Mo4Se3Te5 in Pm, monoclinic, indium substitutional on molybdenum (InMo) (site 4 of 4), doped with 12.5% indium by PBE+D3(BJ) → lattice constant a 6.201 Å, lattice constant b 3.435 Å, lattice constant c 12.99 Å, mean distance from the doped site to its 8 nearest neighbours 2.898 Å, change in volume per atom 2.614 %